Calculated properties

## a-InGaZnO4, Ga atom (bonded to 4 O; 3.63 Å from the defect) at interstitial H (charge -1; as H on metal; nearest metals Zn at 1.7 Å, Zn at 1.7 Å, Zn at 2.6 Å, Zn at 2.8 Å and Zn at 3.3 Å)
LAK on r²SCAN geometries results
remark: such values missed their lab check; a learned potential made the glass; usually not the lowest form at this charge; includes a lasting rearrangement of the glass
C_Q(⁷¹Ga): 12.0 MHz